Simulation summary

Co1 I1 N2 O2 [No. 62], neutral $\mathrm{V_{O}}$ center (site 1 of 2), supercell of 48 atoms / DFT-LDA / theoretical largest energy gap near the Fermi level: 0.600 eV / theoretical E$_{LUMO}$ − E$_{HOMO}$: 0.600 eV
Nb1 Ti2, (001) film, around 13 angstroms thick, outermost titanium swapped out for zirconium / HSE06 hybrid DFT / workfunction: 3.26 eV
Nb1 Pt2 [No. 71], $\mathrm{Au_{Pt}}$ center, 1 in every 18 substituted / optPBE-vdW / density of states N(E) averaged over approximately E$_F$ ± 0.4 eV: 0.593 states/eV per atom
Ni7 Pd3 [No. 187], $\mathrm{Ag_{Ni}}$ center (site 2 of 4), 14.3% Ag-doped / DFT-LDA / density of states N(E) averaged over approximately E$_F$ ± 0.4 eV: 1.540 states/eV per atom / spin polarization ratio near the Fermi energy: -55.47 % / net spin magnetic moment per cell: 4.441 μ_B / largest atomic spin magnetic moment: 0.787 μ_B
CrB-type LaGa / r2SCAN meta-GGA / V/N: 28.1 Å3/atom
CsRbNa4Ag6P4 [P2/m] / r2SCAN meta-GGA / V/N: 24.2 Å3/atom
Mn1 Na1 O4 Rb2 [No. 11], (010) slab, 8.9 Å thick film / r2SCAN+rVV10 / theoretical band gap: 1.49 eV
Mo1 S2 Ta1 Te2 [No. 6], neutral $\mathrm{Mo_{i}}$ center, supercell of 24 atoms / r2SCAN+rVV10 (remark: doubtful: the cells may differ in a second way, such as a distortion that only some of them made, so their differences needn't come from the stated change) / density of states N(E) averaged over approximately E$_F$ ± 0.4 eV: 0.375 states/eV per atom
lithium niobite (LiNbO$_2$), $\mathrm{W_{Nb}}$ center, 1 in every 8 substituted / DFT (PBEsol) / substitutional energy: 3.39 eV
Hg2 S4 Se1 Zn3 [No. 8], (010) slab, 5.9 Å thick film / r2SCAN meta-GGA / surface energy γ: 0.40 J/m2
In1 Sb1 Te2 [No. 160], (11-20) slab, 8.6 Å thick film / WC (remark: doubtful: it includes the strain energy of another functional's geometry) / surface energy γ: 0.33 J/m2
Ba2AuCu [Amm2], (010) surface, 9.1 Å film / HSE03 (remark: doubtful) / density of states N(E) averaged over approximately E$_F$ ± 0.2 eV: 0.785 states/eV per atom
Bi1 La3 S2 [No. 164] / r2SCAN meta-GGA / formation energy from the elements: -2.02 eV atom⁻¹
Mo4Cr3 [I4/mmm], (100) surface, 4.5 Å film / r2SCAN+rVV10 (remark: doubtful) / density of states N(E) averaged over approximately E$_F$ ± 0.2 eV: 0.851 states/eV per atom
Cr4 Ni1 V5 [No. 123], (110) slab, 6.1 Å thick film / r2SCAN meta-GGA / mean nearest-neighbour distance: 2.426 Å / slab thickness between the outermost nuclei: 4.080 Å / separation of the closest pair of atoms: 2.384 Å
Cl6 K1 Na1 Os1 [No. 149] / BEEF-vdW / largest atomic spin magnetic moment: 1.459 μ_B
Bi2 C1 N17 [No. 1], middle one of the dopant pairs / HSE06+D3(BJ) / theoretical largest energy gap near the Fermi level: 1.863 eV / theoretical E$_{LUMO}$ − E$_{HOMO}$: 1.863 eV / net spin magnetic moment per cell: 2 μ_B / largest atomic spin magnetic moment: 0.389 μ_B
Ag1 Mg1 Pd2 [No. 123], neutral $\mathrm{V_{Mg}}$ center, 32 atoms per supercell, pure elements as reference / DFT (PBEsol) / formation energy E$_f$: 3.32 eV
H1 Nb1 S2 [No. 160] / DFT-LDA / elastic stiffness constant C$_{13}$: 12.20 GPa / elastic stiffness constant C$_{33}$: 52.07 GPa / elastic stiffness constant C$_{44}$: 19.49 GPa / Poisson's ratio (Voigt–Reuss–Hill average): 0.225
Ba1 Bi2 Mg1 O5 [No. 71] / MACE-MPA-0 (machine-learned potential) / maximum phonon frequency at Γ (simulation cell): 670.8 cm^-1
Mg5 S3 Se1 Te1 [No. 8] / PET-OMAD-S (machine-learned potential) / modulus of rigidity (Hill average): 42.77 GPa / VRH-averaged elastic modulus E: 104.9 GPa / maximum phonon frequency at Γ (simulation cell): 320.4 cm^-1 / formation energy referenced to the I4/m phases of Mg$_5$Se$_4$Te and Mg$_5$S$_4$Te: 4.139 meV per atom / Poisson's ratio (Voigt–Reuss–Hill average): 0.227 / polycrystalline longitudinal sound velocity: 5.813 km/s
Y2ScInN4 [C2/m], neutral Sc vacancy (site 1 of 2), 32-atom cell, from the pure elements / HSE06 hybrid DFT (remark: doubtful: it includes the strain energy of another functional's geometry) / formation energy E$_f$: 9.67 eV
Mo1 Re1 Se6 Ta1 [No. 8] / HSE12 / theoretical band gap: 1.32 eV
Ba1 Bi1 Hg1 Na1 [No. 216] / r2SCAN+SOC (remark: doubtful: it includes the strain energy of another functional's geometry) / formation energy from the elements: -0.75 eV atom⁻¹